Computed values

Within HSE06, Rh incorporated on the Hf sublattice in ordered Hf0.5Zr0.5O2 in #7 (net spin 0 μB at charge -3 and 1 μB at charge -4, in a metastable form at charge -3) (remark: it has rearranged away from the named sites; one charge is never the lowest (negative U); the host also self-traps holes; such energies were too low in their lab check) is found to have a vertical emission energy for radiative hole capture at charge state -4 of 3.23 eV.

S on O's site next to a vacancy of Ga in β-Ga2O3 in C2/m (on the Ga site with 4 O neighbours at a mean 1.84 Å and the O site with 4 Ga neighbours at a mean 2.01 Å, net spin 1 μB at charge +2 and 0 μB at charge +1, in a metastable form at charge +2 and +1) was studied in HSE06 (remark: it has rearranged away from the named sites; one charge is never the lowest (negative U); the same atoms are lower as another defect; the host also self-traps holes; such energies were too low in their lab check), where its vertical emission energy for radiative hole capture at charge state +1 equals 0.47 eV and its vertical photoionisation energy for hole release from charge state +2 equals 3.00 eV.

Within HISS, Ge incorporated on the Si sublattice neighboring a vacancy on the Si sublattice in 4H-carborundum (on the hexagonal site of Si and the hexagonal site of Si, net spin 3 μB at charge -1 and 2 μB at charge -2, in a metastable form at charge -2) (remark: the spin is unsure; the pair isn't bound at some charges; such values missed their lab check) is found to have a vertical emission energy for radiative electron capture at charge state -1 of 0.37 eV, a vertical photoionization energy for electron emission from charge state -2 of 1.24 eV, a vertical emission energy for radiative hole capture at charge state -2 of 2.44 eV and a vertical photoionisation energy for hole release from charge state -1 of 3.31 eV.

Within DD-r²SCAN, interstitial W in baddeleyite-type hafnium(IV) oxide (net spin 0 μB at charge +4 and 1 μB at charge +3) (remark: the spin is unsure; a lower electronic state was found; an unsure charge correction; the host also self-traps holes; such values missed their lab check) is found to have a vertical emission energy for radiative hole capture at charge state +3 of 1.72 eV and a vertical photoionisation energy for hole release from charge state +4 of 3.76 eV.

Within HISS, interstitial C in diamond cubic elemental silicon in #227 (net spin 0 μB at charge 0 and 1 μB at charge -1) (remark: such values missed their lab check) is found to have a vertical emission energy for radiative electron capture at charge state 0 of 0.09 eV, a vertical photoionization energy for electron emission from charge state -1 of 0.34 eV, a vertical emission energy for radiative hole capture at charge state -1 of 1.08 eV and a vertical photoionisation energy for hole release from charge state 0 of 1.33 eV.

Cl incorporated on the O sublattice in m-zirconium(IV) oxide (on the O site with 3 Zr neighbours at a mean 2.09 Å, net spin 0 μB at charge +3 and 1 μB at charge +2, in a metastable form at charge +2) was studied in DD-r²SCAN (remark: it has rearranged away from the named sites; the same atoms are lower as another defect; one charge is never the lowest (negative U); such values missed their lab check), where its vertical emission energy for radiative electron capture at charge state +3 equals 1.44 eV.